{"compound": "H interstitial in amorphous In-Ga-O (In:Ga = 1:5)", "system": "180-atom sample no. 5", "method": "DFT-r2SCAN", "remark": "a learned potential made the glass; not checked against measurements; the RPA puts such levels lower in energy", "transition level below conduction band (+1/-1, between each charge's most stable site, counting only the hydride at -1) [eV]": -0.59, "transition level below conduction band (+1/-1, between each charge's most stable site) [eV]": -0.59}